Calculations on gaseous Ru(allyl)Cl(CO) (name: (allyl)(carbonyl)chlororuthenium) with ωB97M-V//ωB97X-D3(BJ) yield a Ru 4d character of the excess-electron orbital in the relaxed anion of 79 %, a Cl 3p character of the excess-electron orbital in the relaxed anion of 7 %, a C 2p character of the excess-electron orbital in the relaxed anion of 7 % and a root-mean-square radius of the excess electron's orbital at the optimized anion geometry of 1.5 angstrom.

With ωB97M-V//ωB97X-D3(BJ), we obtain for gaseous RuMeF3 (name: trifluoro(methyl)ruthenium) a Ru 4d character of the excess-electron orbital in the relaxed anion of 77 %, a Ru 5s character of the excess-electron orbital in the relaxed anion of 13 %, a F 2p character of the excess-electron orbital in the relaxed anion of 4 %, a C 2p character of the excess-electron orbital in the relaxed anion of 4 % and a root-mean-square radius of the excess electron's orbital at the optimized anion geometry of 1.2 angstrom.

With ωB97M-V//ωB97X-D3(BJ), we obtain for gaseous RuClBr3 (name: tribromochlororuthenium) (remark: a ground state's spin is unsure) a Ru 4d character of the excess-electron orbital in the relaxed anion of 80 %, a Br 4p character of the excess-electron orbital in the relaxed anion of 9 %, a Ru 5s character of the excess-electron orbital in the relaxed anion of 7 % and a root-mean-square radius of the excess electron's orbital at the optimized anion geometry of 1.4 angstrom.

Calculations on gaseous RuOCl3 (name: trichlorooxoruthenium) with ωB97M-V//ωB97X-D3(BJ) yield a Ru 4d character of the excess-electron orbital in the relaxed anion of 63 %, a Cl 3p character of the excess-electron orbital in the relaxed anion of 28 %, an O 2p character of the excess-electron orbital in the relaxed anion of 8 % and a root-mean-square radius of the excess electron's orbital at the optimized anion geometry of 1.6 angstrom.